At the r2SCAN+U+rVV10 level, FeUCl6 (C2/m) shows an E above hull of 56 meV per atom, a ρ_calc of 4.05 g/cm^3 and a SOC-corrected formation energy of -1.726 eV per atom.